Al8Pb [I4/mmm] by SOGGA → cell volume per atom 17.9 Å^3/atom
trigonal NiAg2In3 intermetallic [P3m1, trigonal] by SevenNet-l3i5 (machine-learned potential) → cell volume per atom 20.4 Å^3/atom